First-principles data

compound & space group & theory & result \\
\hline
Tb-Rh-In compound TbRhIn & P-62m & r2SCAN meta-GGA & 5p-projected electron count per In site in the occupied bands 2.1; indium 5p band centre (filled states only, Fermi level at zero) -2.60 eV \\
mercury manganese gallium selenide (HgMnGa4Se8) & C2 & r2SCAN+rVV10 shifted to the HSE06 gap & refractive index n along [010] at λ = 589 nm 2.89; refractive index n for 589 nm light polarised nearly normal to the b–c plane 2.93; real part of the refractive index for E ∥ c at 589 nm 2.95 \\